## loss of one H atom from adsorbed CH3CHC to the Rh(211) surface, leaving CH2CHC* and H*
harmonic transition-state theory on optB88-vdW//rev-vdW-DF2 results
remark: the same calculation in rev-vdW-DF2 missed its lab check on barriers
log10 of the forward rate constant in s⁻¹ (200 °C): 10.3
log10 of the forward rate constant in s⁻¹ (300 °C): 10.6
log10 of the forward rate constant in s⁻¹ (400 °C): 10.9
log10 of the backward rate constant in s⁻¹ (300 °C, per site at unit coverages): 7.5

## I elimination from adsorbed cyclo[C(CH2CH3)(SiI2)CHCHCHCH] to adsorbed cyclo[C(CH2CH3)(SiI)CHCHCHCH] plus adsorbed I on the Si-terminated CoSi2(111) surface
harmonic transition-state theory on r2SCAN+rVV10//rev-vdW-DF2 results
remark: the same calculation in rev-vdW-DF2 missed its lab check on barriers; the saddle has no imaginary mode on a rigid slab
log10 of the forward rate constant in s⁻¹ (200 °C): 12.6
log10 of the forward rate constant in s⁻¹ (300 °C): 12.5
log10 of the forward rate constant in s⁻¹ (400 °C): 12.5
log10 of the backward rate constant in s⁻¹ (300 °C, per site at unit coverages): 7.5

## gas-phase reaction Zr(NMe2)3 → Zr(NMe2)2 + NMe2
CCSD(T)//PBE0-D3(BJ) results
remark: not checked against measurements; a ground state's spin is unsure
bond dissociation enthalpy at 298 K: 377.3 kJ/mol

## gas-phase dissociative electron attachment e⁻ + Si(OH)(OtBu)2 → Si(OtBu)2 + OH⁻
PBE0-D3(BJ)//ωB97X-D3(BJ) results
remark: not checked against measurements
thermochemical threshold energy at 0 K: 1.90 eV

## splitting of chemisorbed SiH3F into adsorbed SiH2F and a hydrogen adatom on Si-terminated C54-type TiSi2(111)
RPBE//rev-vdW-DF2 results
remark: DFT didn't follow the whole path; the saddle is mainly another motion than the bond's breaking
activation barrier from the adsorbed reactant: 0.27 eV
energy of the transition state relative to the gas-phase reactant: 0.36 eV

## gas-phase reaction Ni(CH2CHCH2)2 + CH3OH → Ni(CH2CHCH2)(CH3O) + CH3CHCH2
ωB97M-V//ωB97X-D3(BJ) results
remark: this method missed its lab check on transition metals' reaction enthalpies
reaction enthalpy at 298 K: 65.9 kJ/mol
Gibbs energy of reaction at 100 °C and 1 bar: 51.4 kJ/mol
Gibbs energy of reaction at 200 °C and 1 bar: 48.3 kJ/mol
Gibbs energy of reaction at 300 °C and 1 bar: 45.5 kJ/mol
Gibbs energy of reaction at 400 °C and 1 bar: 42.8 kJ/mol

## bare Cu(111) surface, HfCl4 adsorbed on a full inhibitor layer of methanesulfonic acid (bound by MeSO3H → CH3SO3* + ½ H2; 5.4 per nm²), less one molecule per cell,, 1.48 nm² supercell, gas pressure 10 Pa
transition-state theory on rev-vdW-DF2//r2SCAN+rVV10 results
remark: not checked against measurements; the inhibitors move aside, over an unknown barrier; the reference layer relaxed to a lower form; with estimated vibrations
log10 of the equilibrium fractional coverage by the intact molecule, ignoring reactions (250 °C): 0.0

## reaction Al(CH3)(Cp)* → Al(CH3)* + (Cp)* on Al-terminated Al3Ta(110)
rev-vdW-DF2 results
remark: the saddle has no imaginary mode on a rigid slab
Al-C distance in the transition state (breaking bond): 3.05 Å
net Bader charge on the adsorbate in the transition state: -0.62 e
zero-point correction to the forward barrier: -0.01 eV

## a-InZnO (In:Zn = 1:1), O atom (bonded to 3 In; 2.89 Å from the defect) at interstitial H (charge -1; as a hydroxyl; nearest metals Zn at 2.0 Å, In at 2.4 Å, In at 2.7 Å, In at 2.7 Å and In at 3.0 Å)
DFT (r2SCAN) results
remark: not checked against measurements; a learned potential made the glass; metals trap two of the electrons, and in HSE06 such forms are almost never as stable as charge +1; without the cell's charged background, about 0.2 eV higher per unit of positive charge; with the core hole its sign may differ
initial-state O 1s binding-energy shift (relative to its element's mean in the defect-free film): -0.33 eV
initial-state O 1s binding-energy shift (relative to the same atom without the defect): 0.11 eV

## amorphous phase of In-Ga-Zn-O with 1:1:2 cation stoichiometry, In atom (neighbours O at 2.07, 2.13, 2.14, 2.18 and 2.21 Å; nearest metal In at 3.05 Å; 4.52 Å from the defect) at an O vacancy (charge +1; the missing O was bonded to 2 In and 2 Zn; nearest metals Zn at 2.0 Å, In at 2.1 Å, In at 2.3 Å, Zn at 2.4 Å and In at 3.2 Å)
DFT (r2SCAN) results
remark: not checked against measurements; a learned potential made the glass; this method's Ga and In couplings were 30 to 70% too small in two measured radicals; the isotropic part lacks core polarization; this form is never the stable one in HSE06
isotropic ¹¹⁵In hyperfine coupling: 117 MHz
principal ¹¹⁵In hyperfine value (smallest in size): 115 MHz
principal ¹¹⁵In hyperfine value (middle in size): 115 MHz
principal ¹¹⁵In hyperfine value (largest in size): 120 MHz

## I–Tl pair (neutral atoms, isolated), lowest-lying state found, measured from the free-atom dissociation limit
scalar-relativistic LDA results
remark: not checked against measurements; lacks spin-orbit coupling, which matters here
interaction energy (2 Å apart): 2.338 eV
interaction energy (2.2 Å apart): -1.551 eV
interaction energy (2.4 Å apart): -3.339 eV

## amorphous phase of In-Ga-Zn-O with 2:1:1 cation stoichiometry, O atom (neighbours Zn at 1.96 Å (which has 4 O), Zn at 1.98 Å (4 O), In at 2.25 Å (5 O), In at 2.29 Å (6 O); 2.46 Å from the defect) at interstitial H (charge -1; as H on metal; nearest metals Zn at 1.6 Å, In at 2.1 Å, Ga at 2.7 Å, Zn at 2.8 Å and In at 3.2 Å)
LAK ΔSCF on r2SCAN geometries results
remark: not checked against measurements; a learned potential made the glass; usually not the lowest form at this charge; without the cell's charged background, about 0.2 eV higher per unit of positive charge
core-level O 1s binding-energy shift (relative to its element's mean in the defect-free film): -0.36 eV

## zinc blende AlAs, substitutional Br on the As site
r2SCAN with HSE06 band edges results
highest stable charge: 2 e
lowest stable charge: 0.00 e

## perovskite CaTiO3 with 4 Hf for Ti in 8 formula units, one quasi-random cell, stress-free, space group P1, pseudocubic axes a ≤ b ≤ c, single domain at 0 K and fixed strain
r2SCAN+rVV10 with PBEsol's Born charges and ε∞ results
remark: this method missed its lab check; the cell is polar, so this may be a frozen ferroelectric's response; r2SCAN+rVV10 overestimates undoped CaTiO3's permittivity
permittivity between fields of ±1 MV/cm (along a): 49.8
polarization induced by 1 MV/cm (along a, in the stiffer sense): 4.16 μC/cm²
energy density stored at 1 MV/cm (along a, in the stiffer sense): 2.06 J/cm³
polarization induced by 1 MV/cm (along a, in the softer sense): 4.47 μC/cm²
energy density stored at 1 MV/cm (along a, in the softer sense): 2.26 J/cm³

## chlorine-terminated Si(001)-2×1 surface, in-plane strain −3.0% (positive = tensile), reaction H(g) + Cl* → HCl(g) (abstraction by a radical) at a surface Si atom, 2.22 nm² slab cell
HSE06-D3(BJ)//r2SCAN+rVV10 with a CCSD(T) cluster correction results
remark: r2SCAN+rVV10 missed its lab check on barriers
activation barrier (from the adsorbed state): 0.53 eV
transition-state energy (relative to the separated reactants): 0.51 eV
reverse barrier (from the adsorbed products): 1.08 eV
overall barrier (largest rise from any state to a later one, desorption included): 0.53 eV

## unpassivated clean InAs(110) surface, reaction Al(CH3)3(g) → Al(CH3)2* + CH3* (dissociative adsorption; Al(CH3)2 goes to the As atom and CH3 to the In atom) at two bonded surface atoms (bare In and bare As), 1.57 nm² slab cell
ωB97M-V//r2SCAN+rVV10 results
remark: not checked against measurements
adsorption energy before reaction (negative if bound): -1.21 eV
reaction energy (from the separated reactants to the product): -1.17 eV